crystal	symmetry	system	method	remark	binding energy (positive if they attract) [eV]
copper	Fm3̄m, cubic	pair of substitutional Si and F atoms on the Cu sublattice, 108-site supercell, 3.08 Å apart, on lattice sites 2.53 Å apart, sharing no host neighbours	DFT-r2SCAN	this method missed its lab check on indium's pairs in Cu and Ag	0.118